Computed values

- non-crystalline In–Ga–Zn oxide with [In]:[Ga]:[Zn] = 2:1:1, O atom (bonded to 2 In, 1 Ga and 1 Zn at 1.93 to 2.16 Å) (the higher in coupling of 2 such), defect-free, quenched sample 2: r2SCAN with semicore states (remark: such values missed their lab check; a learned potential made the glass; the sign means little, as η is near 1) C_Q(¹⁷O) -0.91 MHz